We ran r²SCAN+rVV10 with HSE06 band edges on a praseodymium-on-indium substitution in monoclinic Cu2GaInSe2Te2 (#5) (in the growth that favours it most) and found that its formation energy with the Fermi level at midgap is 1.50 eV.
When a (010) slab of orthorhombic La(CN2)F (Cmcm, #63) (outermost layer F, subsurface La, 2 N and 2 C) is calculated with DFT-r2SCAN, the ESS − EV (filled surface states) is 0.11 eV and the isotropic part of the surface stress tensor (positive for tension) is 2.0 N/m.
We ran DFT-r2SCAN on a (100) slab of orthorhombic Y3ScO6 (Cmc21, #36) (outermost layer Y, subsurface 2 O) and found that its bulk CBM minus lowest unoccupied surface-state energy is 1.63 eV and its isotropic part of the surface stress tensor (positive for tension) is 0.4 N/m.
We ran DFT-r2SCAN on Sc on the Hf site neighboring Sr on the Hf site (Sc_Hf–Sr_Hf) in monoclinic HfO2 (P21/c, #14) (remark: the host may rearrange around Sc_Hf–Sr_Hf(-1)) and found that its (1-/3-) charge transition level above the VBM is 0.86 eV.
We ran r²SCAN+U on a (10-11) slab of trigonal Sr3Cr2MoO9 (P-3m1, #164) (outermost layer half a plane of SrO, subsurface CrO2, SrO and MoO2) and found that its outward relaxation of surface O atoms relative to the slab center is 0.67 Å and its outward relaxation of surface Sr atoms relative to the slab center is -0.04 Å.
We ran r²SCAN+rVV10 with HSE06 band edges on Br on Se's site in Al2Se3 (Cc) (site 4a at 0.14 0.42 0.36) and found that its zero-phonon line for hole capture in charge state -1 is 2.12 eV, its dFC (hole capture, initial charge state -1) is 0.79 eV, its mean phonon energy ħω for hole capture at q = -1 is 35 meV, its lower bound on the electron–phonon coupling strength (Huang–Rhys S) for hole capture at defect charge -1 is 22.9, its classical activation energy for non-radiative capture of a hole by the defect with charge -1 is 0.55 eV and its luminescence peak if a centre of charge -1 captures a hole radiatively is 1.32 eV.
When K on the Ba site (K_Ba) in frankdicksonite (BaF2) (in the growth that favours it most) is calculated with r²SCAN with HSE06 band edges (remark: further charges may be stable), the formation energy E_f of the defect with charge 0 for a Fermi level at the top of the valence band is 0.49 eV and the formation energy E_f of the defect with charge -1 for a Fermi level at the top of the valence band is 2.94 eV.
We ran r²SCAN with HSE06 band edges on Ti on the Ta site (Ti_Ta) in M'-type LuTaO4 (in the growth that favours it most) and found that its formation energy E_f of the defect with charge +1 for a Fermi level at the top of the valence band is 0.80 eV, its formation energy E_f of the defect with charge 0 for a Fermi level at the top of the valence band is 1.54 eV, its formation energy E_f of the defect with charge -1 for a Fermi level at the top of the valence band is 2.71 eV and its formation energy E_f of the defect with charge -2 for a Fermi level at the top of the valence band is 8.03 eV.
We ran DFT-r2SCAN on a randomly mixed alloy of Zn0.125Mg0.875GeO3 (R-3, #148) and found that its E_form is -2.27 eV per atom.
When a (110) slab of tetragonal Sr2MnNbO6 (I4/m, #87) (outermost layer O, subsurface MnNbO2) is calculated with DFT-r2SCAN, the work function is 4.15 eV.
When Zn on the In site (Zn_In) in hexagonal C3H3InO6 (P63, #173) is calculated with r²SCAN+rVV10 with HSE06 band edges (remark: further charges may be stable), the acceptor ionization energy (0/1-) is 2.24 eV and the (0/1-) charge transition level below the CBM is 4.56 eV.
When Au on the Zn site (Au_Zn) in monoclinic ZnAu2F8 (P21/c, #14) (in the growth that favours it most) is calculated with r²SCAN with HSE06 band edges, the formation energy E_f of the defect with charge +1 for a Fermi level at the top of the valence band is -1.06 eV, the formation energy E_f of the defect with charge 0 for a Fermi level at the top of the valence band is 0.26 eV and the formation energy E_f of the defect with charge -1 for a Fermi level at the top of the valence band is 3.46 eV.
We ran DFT-r2SCAN on a randomly mixed alloy of Mg1.762Ni0.238Si (Fm-3m, #225) (remark: The cell didn't keep the structure that is given, since its atoms moved up to 1.0 Å from their sites, so its values are those of a distorted form) and found that its average magnitude of the local Ni spin moment (atomic spheres) is 0.14 μ_B.
We ran DFT-HSE06 on Mo_i migration in diamond-cubic Ge (neutral) (remark: At the highest saddle the closed shell isn't the lowest electronic state; If the spin changes on the way, to 2 unpaired electrons, the barrier in r2SCAN in the smaller cell could be as low as 0.80 eV; If the spin changes on the way, to 4 unpaired electrons, the barrier in r2SCAN could be as low as 0.80 eV; If the spin changes on the way, to 4 unpaired electrons, the barrier in HSE06 could be as low as 0.87 eV) and found that its 3D migration energy barrier Em is 1.45 eV.
We ran r²SCAN+rVV10 with HSE06 band edges on interstitial H (H_i) in tetragonal ordered Ga0.5Al0.5Sb (I-42d, #122) and found that its (1+/1-) charge transition level above the VBM is 0.38 eV and its (1+/1-) charge transition level below the CBM is 1.03 eV.
When the (100) surface of LiZnPO4·H2O (Pna21) (ending in H (out of H2O) over OH (out of H2O), O, Zn and PO, from the bulk band edges) is calculated with DFT-r2SCAN, the ionization energy is 7.32 eV.